DFT results

1. SiO$_2$ (P6$_3$22), neutral missing oxygen atom (site 1 of 2), supercell size: 36 atoms, chemical potential limit: O-rich: r2SCAN meta-GGA (remark: doubtful: it includes the strain energy of another functional's geometry) formation enthalpy 5.73 eV
2. c-Si, neutral interstitial silicon, 32-atom supercell, elemental reference states: SevenNet-l3i5 (machine-learned potential) formation enthalpy 3.57 eV